DFT results

According to r2SCAN, an O atom (bonded to 2 Ga and 2 Zn; 2.14 Å from the defect) at interstitial H (charge +1; as a hydroxyl; nearest metals Zn at 2.4 Å, Zn at 2.4 Å, Zn at 2.4 Å, Zn at 2.7 Å and Ga at 2.7 Å) in amorphous Ga-Zn-O with Ga:Zn = 1:1 (remark: not checked against measurements; a learned potential made the glass; without the cell's charged background, about 0.2 eV higher per unit of positive charge; with the core hole its sign may differ) has an initial-state O 1s core-level shift (CLS) from the mean O binding energy in the defect-free film of 0.01 eV and an initial-state O 1s core-level binding energy shift relative to the same atom in the defect-free structure of 0.00 eV.
According to r2SCAN, an O atom (bonded to 4 Zn; 2.97 Å from the defect) at interstitial H (charge -1; as H on metal; nearest metals Zn at 1.7 Å, Zn at 1.7 Å, Zn at 2.5 Å, Zn at 2.7 Å and In at 3.0 Å) in amorphous 2:1:3 indium-gallium-zinc oxide (remark: not checked against measurements; a learned potential made the glass; usually not the lowest form at this charge; includes a lasting rearrangement of the glass; without the cell's charged background, about 0.2 eV higher per unit of positive charge; with the core hole its sign may differ) has an initial-state O 1s core-level shift (CLS) from the mean O binding energy in the defect-free film of 0.05 eV and an initial-state O 1s core-level binding energy shift relative to the same atom in the defect-free structure of 0.36 eV.
At the r2SCAN level, an O atom (bonded to 3 In and 1 Zn; 3.19 Å from the defect) at interstitial H (charge -1; as a hydroxyl; nearest metals Zn at 2.5 Å, In at 2.7 Å, In at 2.8 Å, In at 3.0 Å and Zn at 3.1 Å) in amorphous 2:1:2 indium-gallium-zinc oxide (remark: not checked against measurements; a learned potential made the glass; metals trap two of the electrons, and in HSE06 such forms are almost never as stable as charge +1; includes a lasting rearrangement of the glass; without the cell's charged background, about 0.2 eV higher per unit of positive charge; with the core hole its sign may differ) shows an initial-state O 1s core-level shift (CLS) from the mean O binding energy in the defect-free film of -0.07 eV and an initial-state O 1s core-level binding energy shift relative to the same atom in the defect-free structure of 0.19 eV.
According to r2SCAN, an O atom (bonded to 2 Ga and 1 Zn; 2.50 Å from the defect) at interstitial H (charge -1; as a hydroxyl; nearest metals Zn at 2.5 Å, Zn at 2.6 Å, In at 2.8 Å, Ga at 2.9 Å and Zn at 3.1 Å) in amorphous InGaZnO4 of low density (5.24 g/cm³) (remark: not checked against measurements; a learned potential made the glass; the structure isn't a minimum in HSE06; metals trap two of the electrons, and in HSE06 such forms are almost never as stable as charge +1; without the cell's charged background, about 0.2 eV higher per unit of positive charge; with the core hole its sign may differ) has an initial-state O 1s core-level shift (CLS) from the mean O binding energy in the defect-free film of 0.52 eV and an initial-state O 1s core-level binding energy shift relative to the same atom in the defect-free structure of 0.46 eV.
At the r2SCAN level, an O atom (bonded to 3 In and 1 Ga; 3.55 Å from the defect) at an O vacancy with two H 2.1 and 4.1 Å away (charge +2; as one H on metal and a hydroxyl; the missing O was bonded to 1 In and 2 Ga; the metals nearest to the vacant site are Ga at 2.4 Å, In at 2.5 Å, Ga at 2.6 Å, In at 3.2 Å and In at 3.3 Å) in amorphous 3:2:1 indium-gallium-zinc oxide (remark: not checked against measurements; a learned potential made the glass; without the cell's charged background, about 0.2 eV higher per unit of positive charge; with the core hole its sign may differ) shows an initial-state O 1s core-level shift (CLS) from the mean O binding energy in the defect-free film of 0.53 eV and an initial-state O 1s core-level binding energy shift relative to the same atom in the defect-free structure of 0.17 eV.
At the r2SCAN level, an O atom (bonded to 1 Ga and 2 Zn; 2.96 Å from the defect) at interstitial H (charge -1; as a hydroxyl; nearest metals Zn at 2.5 Å, Zn at 2.6 Å, Ga at 2.7 Å, Zn at 2.7 Å and Ga at 2.7 Å) in amorphous Ga-Zn oxide (Ga:Zn = 1:2) (remark: not checked against measurements; a learned potential made the glass; metals trap two of the electrons, and in HSE06 such forms are almost never as stable as charge +1; includes a lasting rearrangement of the glass; without the cell's charged background, about 0.2 eV higher per unit of positive charge; with the core hole its sign may differ) shows an initial-state O 1s core-level shift (CLS) from the mean O binding energy in the defect-free film of -0.16 eV and an initial-state O 1s core-level binding energy shift relative to the same atom in the defect-free structure of -0.14 eV.
At the r2SCAN level, an O atom (bonded to 1 Ga and 2 Zn; 3.78 Å from the defect) at an O vacancy (charge 0; the missing O was bonded to 2 Ga and 1 Zn; nearest metals Ga at 1.5 Å, Ga at 1.6 Å, Zn at 3.3 Å, Ga at 3.3 Å and Ga at 3.5 Å) in amorphous Ga-Zn-O with Ga:Zn = 2:1 (remark: not checked against measurements; a learned potential made the glass; with the core hole its sign may differ) shows an initial-state O 1s core-level shift (CLS) from the mean O binding energy in the defect-free film of -0.33 eV and an initial-state O 1s core-level binding energy shift relative to the same atom in the defect-free structure of -0.09 eV.
At the r2SCAN level, an O atom (bonded to 2 In and 2 Zn; to 3 In and 1 Zn without the defect; 2.08 Å from the defect) at an O vacancy (charge +2; the missing O was bonded to 2 In and 1 Zn; nearest metals Zn at 1.5 Å, In at 2.1 Å, Zn at 2.7 Å, In at 2.9 Å and Zn at 3.1 Å) in amorphous In-Zn-O with In:Zn = 2:1 (remark: not checked against measurements; a learned potential made the glass; without the cell's charged background, about 0.2 eV higher per unit of positive charge; with the core hole its sign may differ) shows an initial-state O 1s core-level shift (CLS) from the mean O binding energy in the defect-free film of -0.28 eV and an initial-state O 1s core-level binding energy shift relative to the same atom in the defect-free structure of -0.12 eV.